Relaxed structures from a DFT study of interstitial O near the interface of amorphous Al2O3 on amorphous In3GaZn2O8

They can include metastable forms and reference structures, such as a clean host or a free molecule. Learned potentials proposed many of the starting structures, and made any amorphous part.

A periodic cell (Al52Ga10In30O159Zn20), relaxed in r2SCAN:
271
Lattice="11 0 0 0 11 0 0 0 26.1985" pbc="T T T"
O 0.381 10.072 0.23
O 7.562 9.499 0.252
In 8.221 3.554 0.494
In 2.603 3.747 0.661
O 5.567 7.2 0.67
Zn 3.627 0.332 0.793
Zn 6.983 0.254 0.839
O 9.273 5.194 1.061
Ga 5.755 5.311 1.074
In 3.482 7.463 1.117
In 9.413 9.116 1.093
O 5.997 3.17 1.155
O 1.331 7.737 1.177
O 3.886 5.229 1.431
In 0.133 6.027 1.457
Zn 0.075 2.446 1.642
O 9.211 2.249 1.737
O 3.293 9.671 1.752
O 3.312 2.034 1.916
Zn 1.36 9.71 1.982
O 1.074 3.995 2.287
O 5.869 0.11 2.439
O 9.462 7.518 2.434
O 0.881 0.805 2.564
O 8.868 10.537 2.571
In 5.351 2.117 2.807
O 6.56 5.63 2.773
Zn 8.493 5.758 2.757
O 3.944 7.261 3.183
Zn 4.135 5.192 3.438
Ga 10.345 0.108 3.502
Ga 2.356 1.55 3.479
Zn 8.89 2.732 3.567
O 0.581 6.521 3.641
O 0.26 9.455 3.646
In 4.299 9.454 3.588
O 7.18 1.971 3.951
O 9.462 4.507 4.04
Ga 10.205 7.751 4.145
O 4.728 3.527 4.2
O 6.171 8.918 4.212
In 7.277 10.699 4.159
O 3.558 0.374 4.275
In 0.663 4.441 4.338
Zn 2.325 7.129 4.315
O 10.065 1.499 4.621
In 6.431 6.886 4.593
O 2.67 5.295 4.838
O 1.783 2.587 4.889
O 8.555 7.127 5.026
O 2.959 8.727 5.234
Zn 1.194 9.502 5.388
In 6.317 2.882 5.636
O 8.843 10.155 5.583
O 6.861 4.999 5.696
O 10.857 8.111 5.919
O 6.335 0.487 5.978
Zn 4.304 0.51 6.052
In 8.972 4.987 6.086
In 3.141 3.908 6.221
O 0.13 4.847 6.33
O 5.157 6.931 6.279
In 9.171 1.035 6.481
Zn 1.179 1.597 6.516
O 4.512 2.385 6.609
O 8.139 2.946 6.743
In 8.88 8.41 6.872
O 1.187 10.668 6.872
Zn 0.396 6.574 7.082
In 3.894 8.26 7.141
Zn 5.866 5.483 7.329
O 10.618 1.997 7.51
O 4.289 10.307 7.611
O 2.123 2.836 7.736
O 9.371 6.426 7.668
O 1.797 7.764 7.871
O 7.159 8.732 8.008
In 6.427 10.752 7.991
O 4.17 4.724 8.078
Ga 0.933 9.471 8.216
O 8.358 0.538 8.374
In 3.992 2.542 8.702
In 7.778 2.765 8.845
O 10.176 9.148 8.781
O 5.944 1.71 8.886
O 6.83 4.811 8.915
In 0.378 3.024 9.099
Zn 8.633 5.593 9.261
O 4.367 8.046 9.257
O 9.439 3.844 9.694
Zn 2.288 7.498 9.816
O 1.8 9.651 9.844
In 3.938 10.117 9.867
O 3.24 1.082 10.002
In 6.561 8.188 9.956
In 4.832 5.185 10.057
In 9.265 0.064 10.165
O 6.06 10.24 10.185
Ga 10.161 8.043 10.331
O 10.842 1.344 10.373
O 1.84 3.731 10.38
O 8.504 7.201 10.405
O 0.533 6.895 10.603
Zn 1.477 0.432 10.664
O 4.633 3.233 10.711
Zn 5.954 1.584 10.889
O 7.946 1.652 10.853
O 3.204 6.293 11.047
O 6.014 6.486 11.149
O 9.849 9.508 11.504
Ga 2.999 2.73 11.556
In 9.216 2.938 11.835
In 1.426 5.296 11.833
O 3.711 9.527 11.994
Zn 7.873 6.366 12.124
O 2.082 1.285 12.317
In 4.477 7.471 12.282
O 10.823 4.01 12.392
O 7.916 4.509 12.544
O 5.272 1.23 12.649
O 6.238 8.583 12.617
O 2.88 4.06 12.837
Zn 5.486 10.348 12.782
O 9.974 1.383 13.264
Ga 9.889 8.959 13.283
O 8.672 7.557 13.473
Ga 0.793 1.428 13.578
In 2.416 9.448 13.611
O 0.587 8.355 13.705
O 0.899 5.647 14.012
O 3.377 7.515 13.98
Ga 5.853 2.077 14.145
Al 10.916 4.224 14.12
O 5.647 3.919 14.194
Al 7.501 4.223 14.239
Zn 3.813 4.51 14.346
O 7.664 2.419 14.423
In 7.088 8.482 14.549
O 1.248 10.92 14.532
O 6.316 10.429 14.64
O 0.861 2.869 14.714
O 9.365 9.917 14.797
O 9.383 4.519 14.947
Al 0.708 7.077 14.933
In 9.094 1.078 15.179
O 7.226 5.717 15.308
O 3.01 9.38 15.684
O 5.205 1.571 15.848
O 10.159 7.24 15.832
Al 3.598 7.634 15.829
O 4 5.762 15.888
Al 8.917 5.959 15.915
O 5.568 7.678 15.909
Al 6.098 0.065 16.245
O 1.879 6.892 16.207
Al 1.743 10.502 16.225
O 2.941 3.515 16.261
Al 9.709 8.943 16.279
Al 5.726 5.845 16.366
Al 1.143 2.653 16.474
O 8.026 8.459 16.599
O 10.298 2.092 16.671
Al 2.324 5.191 16.674
O 7.777 0.415 16.76
O 1.901 1.12 16.846
Al 4.482 2.847 16.893
O 0.223 9.695 16.919
O 0.59 4.329 17.029
O 5.681 4.165 17.184
Al 9.7 3.583 17.427
O 5.443 9.851 17.351
O 8.811 5.154 17.487
Al 6.478 8.28 17.464
O 3.821 7.764 17.848
O 7.974 2.891 17.883
O 6.55 6.422 17.95
Al 7.178 4.455 18.141
O 2.525 10.246 18.172
Al 7.872 1.22 18.331
O 4.097 1.866 18.286
Al 4.038 9.425 18.313
O 2.51 5.313 18.43
Al 2.43 1.106 18.65
Al 0.788 9.623 18.652
O 1.376 2.592 18.793
Al 2.683 6.97 18.937
O 6.423 0.572 19.125
Al 1.071 4.39 19.07
O 10.15 3.525 19.204
O 1.305 8.016 19.165
O 6.797 8.583 19.219
O 10.129 9.122 19.296
O 9.291 0.905 19.359
O 0.747 0.225 19.541
Al 10.842 1.884 19.549
O 0.013 5.779 19.457
Al 7.207 6.854 19.667
Al 4.954 1.478 19.808
O 7.508 4.882 19.855
Al 10.652 7.471 19.925
Al 9.405 5.092 19.98
O 8.917 6.882 20.054
O 4.493 9.424 20.117
O 5.484 3.155 20.172
O 3.259 0.889 20.35
Al 6.353 10.033 20.271
Al 9.454 10.389 20.274
O 3.426 6.8 20.53
O 1.837 4.332 20.901
O 5.94 6.495 20.898
O 7.935 10.28 21.077
O 6.526 2.975 21.221
O 5.507 0.531 21.343
O 0.43 1.928 21.276
Al 4.788 7.831 21.273
Al 0.945 0.212 21.442
Al 6.179 4.773 21.361
Al 3.765 10.551 21.463
Al 2.963 5.505 21.633
O 0.148 7.455 21.64
O 2.065 9.842 21.555
O 9.825 4.676 21.654
O 10.393 10.448 21.748
O 6.108 8.887 21.936
Al 1.368 3.119 22.092
O 4.406 4.594 22.215
Al 6.588 1.583 22.437
Al 1.69 8.173 22.403
Al 0.112 5.78 22.531
O 3.604 8.256 22.597
Al 7.526 9.593 22.652
O 8.231 2.303 22.828
O 1.891 6.304 22.8
O 7.221 4.964 22.891
O 2.773 2.446 23.008
Al 8.833 4.161 23.035
O 0.621 4.052 23.349
O 3.958 10.921 23.281
O 1.008 0.446 23.441
Al 10.444 10.045 23.447
O 6.927 0.054 23.538
Al 4.166 3.421 23.529
O 8.96 8.942 23.475
O 5.593 2.389 23.72
O 9.823 5.919 23.791
Al 2.644 0.886 23.873
O 0.726 8.829 23.873
O 4.967 6.405 24.157
Al 4.102 7.874 24.227
Al 6.544 5.8 24.297
Al 8.7 1.658 24.402
Al 9.229 7.418 24.424
Al 5.358 10.767 24.364
O 9.859 0.348 24.634
O 9.371 3.425 24.698
O 5.333 9.075 24.837
O 7.533 7.169 24.865
Al 0.111 3.877 25.004
O 4.02 3.388 25.314
Al 0.567 0.608 25.4
O 2.781 8.033 25.361
O 2.379 0.617 25.555
Al 5.678 2.542 25.61
O 6.623 4.668 25.648
Al 0.998 8.415 25.639
O 7.481 1.794 25.689
O 5.191 0.739 25.844
O 10.241 7.795 25.812
O 0.497 2.344 25.883
Al 6.521 8.242 25.86
O 1.057 4.98 25.992

A periodic cell (Al52Ga10In30O159Zn20, charge +1, net moment 1 μB), relaxed in r2SCAN:
271
Lattice="11 0 0 0 11 0 0 0 26.1985" pbc="T T T"
O 0.381 10.07 0.238
O 7.56 9.494 0.261
In 8.236 3.546 0.497
In 2.608 3.75 0.657
O 5.579 7.198 0.696
Zn 6.966 0.25 0.816
Zn 3.628 0.33 0.785
O 9.27 5.19 1.083
Ga 5.762 5.305 1.081
In 3.491 7.459 1.12
In 9.417 9.121 1.081
O 6.004 3.172 1.167
O 1.339 7.736 1.187
O 3.891 5.226 1.445
In 0.127 6.036 1.442
Zn 0.091 2.45 1.635
O 9.23 2.246 1.752
O 3.295 9.674 1.756
O 3.324 2.033 1.92
Zn 1.361 9.699 1.982
O 1.089 3.993 2.295
O 5.878 0.104 2.444
O 9.446 7.53 2.439
O 0.891 0.808 2.576
O 8.877 10.539 2.573
In 5.357 2.115 2.809
O 6.554 5.62 2.797
Zn 8.49 5.762 2.768
O 3.942 7.263 3.2
Zn 4.123 5.181 3.443
Ga 10.357 0.107 3.493
Ga 2.371 1.548 3.474
Zn 8.91 2.72 3.576
O 0.571 6.524 3.643
In 4.285 9.454 3.589
O 0.265 9.453 3.654
O 7.191 1.97 3.955
O 9.47 4.496 4.053
Ga 10.196 7.759 4.138
In 7.276 10.678 4.122
O 4.719 3.516 4.223
O 3.586 0.387 4.282
In 0.664 4.454 4.33
Zn 2.315 7.133 4.312
O 6.138 8.926 4.277
In 6.408 6.878 4.59
O 10.079 1.469 4.661
O 2.661 5.294 4.85
O 1.786 2.581 4.892
O 8.539 7.095 5.026
O 2.924 8.746 5.242
Zn 1.161 9.506 5.414
O 8.829 10.091 5.548
In 6.33 2.877 5.639
O 6.857 4.971 5.725
O 10.842 8.091 5.918
Zn 4.357 0.505 6.042
O 6.419 0.524 6.008
In 8.972 5.001 6.077
In 3.146 3.882 6.207
O 5.123 6.885 6.266
In 9.08 0.96 6.443
O 0.139 4.821 6.35
Zn 1.123 1.617 6.471
O 4.518 2.37 6.625
O 8.199 2.943 6.751
In 8.87 8.378 6.869
O 0.99 10.718 6.876
Zn 0.398 6.566 7.084
In 3.891 8.251 7.12
Zn 5.845 5.465 7.34
O 10.533 2.147 7.425
O 4.305 10.296 7.584
O 2.076 2.784 7.738
O 9.373 6.407 7.675
O 1.781 7.785 7.856
O 7.145 8.716 7.984
In 6.437 10.741 8.009
O 4.142 4.688 8.08
Ga 0.897 9.48 8.228
O 8.385 0.538 8.373
In 3.992 2.523 8.705
O 10.151 9.128 8.785
O 5.961 1.705 8.894
In 7.784 2.763 8.855
O 6.821 4.798 8.914
In 0.389 3.1 9.133
O 4.375 8.024 9.224
Zn 8.621 5.587 9.269
O 9.444 3.839 9.703
Zn 2.268 7.504 9.805
O 1.815 9.631 9.826
In 6.557 8.162 9.929
In 3.959 10.075 9.859
O 3.301 1.043 9.986
O 10.938 1.233 10.063
In 4.798 5.187 10.061
In 9.27 0.059 10.185
O 6.083 10.218 10.173
Ga 10.147 8.036 10.337
O 1.872 3.773 10.378
O 8.491 7.196 10.403
Zn 1.543 0.43 10.631
O 0.516 6.882 10.586
O 4.63 3.231 10.711
Zn 5.947 1.557 10.886
O 7.967 1.651 10.852
O 3.188 6.314 11.04
O 5.996 6.485 11.134
O 9.857 9.512 11.505
Ga 3.01 2.777 11.583
In 1.413 5.325 11.849
In 9.127 2.973 11.919
O 3.714 9.523 11.989
Zn 7.842 6.417 12.141
O 2.047 1.333 12.265
In 4.476 7.462 12.294
O 10.816 3.979 12.373
O 7.866 4.554 12.544
O 5.272 1.222 12.644
O 6.234 8.566 12.634
O 2.886 4.103 12.848
Zn 5.479 10.335 12.802
O 9.975 1.357 13.212
Ga 9.891 8.978 13.293
O 8.673 7.58 13.477
Ga 0.789 1.433 13.565
In 2.42 9.435 13.613
O 0.585 8.363 13.702
O 0.86 5.666 13.98
O 3.37 7.503 13.983
Ga 5.859 2.07 14.14
Al 10.905 4.228 14.106
O 5.641 3.909 14.205
Al 7.477 4.246 14.245
O 7.685 2.426 14.347
Zn 3.809 4.506 14.382
O 1.275 10.936 14.513
In 7.084 8.484 14.567
O 6.319 10.438 14.64
O 0.855 2.875 14.695
O 9.376 9.935 14.805
O 9.366 4.532 14.914
Al 0.697 7.083 14.931
In 9.091 1.083 15.167
O 7.217 5.735 15.309
O 3.009 9.38 15.678
O 5.217 1.58 15.844
O 10.15 7.249 15.83
Al 3.594 7.634 15.84
O 4.001 5.771 15.907
Al 8.916 5.961 15.911
O 5.566 7.689 15.919
O 2.947 3.522 16.244
O 1.872 6.886 16.196
Al 1.75 10.51 16.222
Al 6.098 0.069 16.252
Al 9.71 8.954 16.289
Al 5.725 5.859 16.385
Al 1.139 2.659 16.46
O 10.292 2.104 16.645
O 8.024 8.48 16.602
Al 2.318 5.193 16.684
O 7.777 0.431 16.751
O 1.9 1.131 16.837
Al 4.488 2.855 16.891
O 0.231 9.702 16.912
O 0.591 4.331 17.013
O 5.688 4.172 17.186
Al 9.702 3.582 17.436
O 5.442 9.857 17.356
O 8.811 5.151 17.475
Al 6.481 8.29 17.475
O 3.813 7.77 17.848
O 7.978 2.893 17.886
O 6.556 6.431 17.956
Al 7.183 4.456 18.147
O 2.527 10.255 18.161
Al 7.876 1.222 18.333
O 4.1 1.873 18.28
Al 4.037 9.43 18.32
O 2.508 5.314 18.435
Al 2.433 1.113 18.647
Al 0.791 9.627 18.648
O 1.376 2.595 18.792
Al 2.684 6.972 18.945
O 6.426 0.575 19.123
Al 1.077 4.391 19.089
O 10.155 3.526 19.207
O 1.309 8.022 19.167
O 6.802 8.589 19.227
O 10.131 9.124 19.287
O 9.297 0.905 19.355
O 0.753 0.226 19.541
O 0.017 5.781 19.459
Al 10.846 1.884 19.556
Al 7.213 6.86 19.675
Al 4.958 1.485 19.805
O 7.515 4.886 19.858
Al 10.656 7.476 19.928
Al 9.409 5.096 19.99
O 8.923 6.887 20.059
O 4.495 9.427 20.12
O 5.489 3.162 20.171
O 3.266 0.893 20.343
Al 6.356 10.039 20.278
Al 9.457 10.387 20.272
O 3.431 6.801 20.535
O 1.843 4.331 20.905
O 5.946 6.499 20.905
O 7.94 10.286 21.081
O 6.528 2.981 21.223
O 5.511 0.537 21.344
O 0.436 1.926 21.281
Al 4.793 7.835 21.277
Al 0.949 0.208 21.441
Al 6.182 4.777 21.367
Al 3.771 10.559 21.462
Al 2.968 5.508 21.639
O 0.154 7.457 21.642
O 2.074 9.846 21.562
O 9.831 4.676 21.66
O 10.398 10.442 21.747
O 6.109 8.894 21.942
Al 1.375 3.116 22.096
O 4.412 4.599 22.224
Al 6.591 1.587 22.437
Al 1.696 8.172 22.406
Al 0.118 5.781 22.536
O 3.609 8.249 22.604
Al 7.532 9.595 22.655
O 8.235 2.304 22.83
O 1.894 6.303 22.806
O 7.226 4.964 22.897
O 2.779 2.442 23.012
Al 8.838 4.158 23.038
O 3.964 10.92 23.283
O 1.008 0.445 23.447
O 0.628 4.05 23.351
Al 10.447 10.042 23.446
O 6.935 0.057 23.544
Al 4.17 3.421 23.532
O 8.963 8.939 23.482
O 5.6 2.392 23.726
O 9.832 5.914 23.8
Al 2.647 0.881 23.873
O 0.73 8.828 23.879
O 4.974 6.404 24.187
Al 4.106 7.872 24.233
Al 6.551 5.794 24.305
Al 8.699 1.651 24.4
Al 9.235 7.413 24.428
Al 5.363 10.765 24.365
O 9.859 0.342 24.639
O 9.375 3.42 24.704
O 5.335 9.074 24.848
O 7.542 7.161 24.878
Al 0.115 3.874 25.001
O 4.026 3.391 25.32
Al 0.569 0.605 25.396
O 2.786 8.03 25.371
O 2.381 0.611 25.556
Al 5.687 2.552 25.612
Al 1.005 8.413 25.64
O 7.487 1.794 25.697
O 6.629 4.657 25.656
O 5.198 0.741 25.849
O 10.251 7.783 25.821
O 0.506 2.342 25.884
Al 6.523 8.234 25.865
O 1.056 4.977 25.997

A periodic cell (Al52Ga10In30O159Zn20, charge -1, net moment 1 μB), relaxed in r2SCAN:
271
Lattice="11 0 0 0 11 0 0 0 26.1985" pbc="T T T"
O 7.538 9.49 0.229
O 0.345 10.072 0.201
In 8.216 3.515 0.426
In 2.577 3.752 0.636
O 5.569 7.223 0.681
Zn 6.914 0.234 0.785
Zn 3.584 0.331 0.761
Ga 5.75 5.327 1.04
O 5.979 3.148 1.115
O 9.26 5.148 1.059
In 3.467 7.468 1.099
In 9.388 9.108 1.067
O 1.302 7.735 1.155
O 3.878 5.231 1.416
In 0.102 6.025 1.409
Zn 0.054 2.434 1.601
O 9.187 2.229 1.715
O 3.271 9.675 1.743
O 3.304 2.03 1.912
Zn 1.332 9.71 1.946
O 1.06 3.982 2.265
O 5.859 0.105 2.432
O 9.444 7.503 2.421
O 0.87 0.803 2.555
O 8.866 10.506 2.583
Zn 8.473 5.734 2.732
In 5.349 2.121 2.783
O 6.535 5.621 2.769
O 3.932 7.268 3.167
Zn 4.145 5.186 3.415
Ga 10.344 0.1 3.493
Ga 2.348 1.543 3.469
Zn 8.885 2.726 3.538
O 0.577 6.515 3.624
O 0.263 9.447 3.64
In 4.291 9.454 3.571
O 7.174 1.967 3.942
O 9.454 4.499 4.033
Ga 10.202 7.745 4.128
O 4.727 3.518 4.198
O 6.16 8.921 4.219
In 7.277 10.697 4.15
O 3.539 0.361 4.283
In 0.663 4.439 4.314
Zn 2.32 7.123 4.3
O 10.055 1.494 4.611
In 6.431 6.886 4.586
O 2.678 5.289 4.824
O 1.782 2.581 4.887
O 8.551 7.13 5.028
O 2.964 8.71 5.24
Zn 1.2 9.494 5.38
In 6.324 2.873 5.632
O 8.836 10.157 5.596
O 6.861 4.992 5.693
O 10.857 8.107 5.909
Zn 4.311 0.502 6.049
O 6.341 0.489 5.984
In 8.975 4.987 6.074
In 3.154 3.898 6.204
O 0.135 4.848 6.311
O 5.182 6.938 6.293
In 9.182 1.041 6.48
Zn 1.193 1.596 6.524
O 4.52 2.379 6.617
O 8.148 2.948 6.75
In 8.882 8.41 6.875
O 1.204 10.662 6.868
Zn 0.403 6.575 7.068
In 3.904 8.257 7.148
Zn 5.882 5.48 7.335
O 10.635 1.982 7.53
O 4.301 10.304 7.616
O 2.136 2.849 7.743
O 9.379 6.422 7.661
O 1.804 7.759 7.881
O 7.182 8.742 8.05
In 6.436 10.758 8.006
O 4.186 4.724 8.087
Ga 0.95 9.472 8.219
O 8.371 0.548 8.378
In 4.011 2.549 8.713
O 10.192 9.145 8.779
O 5.963 1.72 8.913
In 7.798 2.769 8.86
O 6.848 4.813 8.925
In 0.407 3.031 9.11
Zn 8.65 5.597 9.26
O 4.377 8.045 9.273
O 9.469 3.852 9.706
Zn 2.295 7.493 9.832
O 1.807 9.661 9.851
In 3.946 10.118 9.876
O 3.252 1.085 10.002
In 6.58 8.21 10.012
In 4.844 5.199 10.067
In 9.293 0.068 10.155
O 6.064 10.262 10.192
Ga 10.178 8.042 10.336
O 10.861 1.36 10.393
O 1.855 3.741 10.42
O 8.521 7.198 10.409
O 0.546 6.891 10.626
Zn 1.498 0.446 10.691
O 4.652 3.242 10.724
Zn 5.982 1.611 10.939
O 7.977 1.656 10.868
O 3.216 6.294 11.068
O 6.033 6.477 11.181
O 9.882 9.522 11.492
Ga 3.031 2.752 11.592
In 9.283 2.918 11.848
In 1.452 5.298 11.895
O 3.717 9.54 12.005
Zn 7.905 6.332 12.13
O 2.121 1.298 12.338
In 4.489 7.471 12.31
O 10.872 3.979 12.474
O 7.982 4.483 12.575
O 6.244 8.62 12.591
O 5.302 1.272 12.719
Zn 5.466 10.377 12.807
O 2.942 4.068 12.887
O 10.046 1.395 13.291
Ga 9.918 8.96 13.27
O 8.69 7.579 13.414
Ga 0.864 1.46 13.633
In 2.427 9.457 13.63
O 0.605 8.355 13.708
O 0.898 5.657 14.033
O 3.368 7.527 13.987
O 5.691 3.913 14.198
Al 10.963 4.207 14.211
Ga 5.888 2.042 14.274
Al 7.569 4.21 14.272
O 7.702 2.401 14.451
Zn 3.797 4.343 14.499
In 7.122 8.496 14.521
O 1.259 10.92 14.549
O 6.299 10.434 14.654
O 0.973 2.883 14.786
O 9.333 9.889 14.775
Al 0.716 7.088 14.954
O 9.415 4.479 15.057
In 9.16 1.065 15.18
O 7.288 5.816 15.186
O 3.019 9.383 15.698
O 10.158 7.248 15.825
Al 3.589 7.633 15.844
O 4.001 5.767 15.897
O 5.562 7.696 15.858
O 5.249 1.548 15.992
Al 8.908 5.99 15.966
Al 5.767 5.887 16.234
O 1.884 6.891 16.224
Al 6.142 0.033 16.286
Al 9.676 8.94 16.281
Al 1.751 10.495 16.252
O 3.046 3.486 16.427
Al 1.201 2.634 16.589
O 5.896 4.093 16.591
O 8.004 8.39 16.594
O 7.865 0.319 16.717
O 10.344 2.083 16.672
Al 2.351 5.185 16.71
O 1.952 1.09 16.878
O 0.198 9.688 16.875
O 0.615 4.353 16.986
Al 4.556 2.772 17.194
Al 9.697 3.621 17.338
O 5.459 9.834 17.365
O 8.764 5.176 17.517
Al 6.431 8.238 17.456
O 8.037 2.867 17.739
O 3.813 7.78 17.831
O 6.443 6.337 17.907
Al 7.059 4.312 18.142
Al 7.989 1.214 18.228
O 2.466 10.185 18.196
Al 4.02 9.452 18.298
O 4.056 1.552 18.512
O 2.485 5.33 18.455
O 5.511 3.45 18.643
Al 0.725 9.591 18.612
O 1.355 2.599 18.731
Al 2.359 1.033 18.764
Al 2.647 7 18.913
O 6.566 0.638 19.062
O 10.135 3.537 19.134
Al 1.037 4.401 19.073
O 1.228 7.986 19.115
O 6.723 8.53 19.204
O 10.06 9.111 19.242
O 9.29 0.925 19.348
O 0.658 0.222 19.411
O 10.966 5.776 19.431
Al 10.801 1.906 19.515
Al 7.137 6.791 19.639
Al 5.386 1.858 19.717
O 7.475 4.81 19.858
Al 9.349 5.079 19.907
Al 10.583 7.46 19.896
O 8.85 6.862 19.994
O 4.44 9.449 20.082
Al 6.303 10.067 20.213
Al 9.45 10.404 20.246
O 3.369 6.821 20.507
O 2.718 0.893 20.668
O 1.789 4.308 20.868
O 5.882 6.446 20.879
O 7.909 10.28 21.015
O 6.022 2.901 21.072
O 5.389 0.528 21.177
O 0.318 1.925 21.239
Al 4.754 7.827 21.25
Al 1.063 0.219 21.277
Al 6.124 4.695 21.317
Al 3.697 10.6 21.398
O 2.022 9.704 21.525
O 9.755 4.674 21.599
Al 2.896 5.51 21.592
O 0.075 7.427 21.609
O 10.454 10.461 21.661
O 6.077 8.89 21.898
Al 1.321 3.072 22.046
O 4.322 4.613 22.19
Al 6.452 1.669 22.326
Al 1.647 8.127 22.368
Al 0.041 5.755 22.482
O 3.592 8.162 22.604
Al 7.503 9.61 22.589
O 8.137 2.299 22.725
O 1.817 6.273 22.768
O 7.149 4.893 22.853
Al 8.773 4.102 22.955
O 2.703 2.476 23.056
O 3.927 10.918 23.234
O 0.546 4.025 23.287
O 8.95 8.973 23.409
Al 10.477 10.077 23.357
O 6.871 0.086 23.453
O 0.98 0.41 23.454
Al 4.105 3.452 23.518
O 5.534 2.409 23.703
Al 2.612 0.879 23.841
O 9.783 5.919 23.764
O 0.682 8.792 23.849
O 4.944 6.354 24.237
Al 4.082 7.831 24.223
Al 8.598 1.601 24.291
Al 6.542 5.783 24.264
Al 5.325 10.747 24.302
Al 9.222 7.447 24.356
O 9.806 0.345 24.564
O 9.309 3.385 24.622
O 7.515 7.185 24.792
O 5.309 9.06 24.805
Al 0.055 3.857 24.943
Al 0.522 0.607 25.34
O 4.002 3.404 25.317
O 2.758 8.024 25.355
O 2.347 0.637 25.538
O 7.434 1.77 25.635
Al 5.633 2.51 25.579
Al 0.963 8.409 25.605
O 6.657 4.702 25.657
O 5.155 0.707 25.805
O 0.435 2.335 25.849
O 10.203 7.782 25.793
Al 6.505 8.232 25.815
O 1.011 4.952 25.953
